DFT results

## clean (110) surface of GaSb, reaction Zn(C2H5)2(g) → ZnC2H5* + C2H5* (dissociative adsorption; ZnC2H5 goes to the Sb atom and C2H5 to the Ga atom) at two bonded surface atoms (bare Ga and bare Sb), 1.58 nm² simulation cell
r2SCAN+rVV10 results
length of the new Zn-Sb bond in the product: 2.52 Å
length of the new C-Ga bond in the product: 2.00 Å